When Sb substituting for S (next to 3 Hg and 1 Zn) in HgZn5S3Se3 (P3m1) (1 in 9) is calculated with DFT-PBE (remark: doubtful), the theoretical widest gap near the Fermi level is 0.230 eV. When Sr substituting for Ba in 2H-BaCoO3 (P63/mmc) (25% Sr) is calculated with DFT-r2SCAN, the lattice constant a is 5.599 Å, the lattice constant c is 4.697 Å, the mean distance from the doped site to its 12 nearest neighbours is 2.864 Å and the change in volume per atom is -2.197 %. When TaAg (P4/nmm, No. 129) is calculated with DFT-r2SCAN, the density of states within about 0.2 eV of the Fermi level is 0.771 states/eV per atom and the mean Fermi velocity is 4.428 10⁵ m/s. We ran DFT-PBEsol on the (100) surface of MnVO4 (Cmmm) (6.3 Å film) and found that its work function is 6.2 eV.